Computed values

Q: What does r2SCAN meta-GGA give for Hf on Zr's site next to Mg on Zr's site in monoclinic ZrO2 (space group P21/c) (charge -2, atom: Mg with 7 O at 2.02 to 2.52 Å, part of the defect)?
A: The ground-state q_Bader(Mg) is 1.71 e.